an extra H atom in amorphous Ru37Ta37N26, mean over cells, at the highest saddle of the easiest endless path by r²SCAN (remark: a learned potential made the glass) -> dNN of H 1.68 Å, number of nearest neighbors of H 3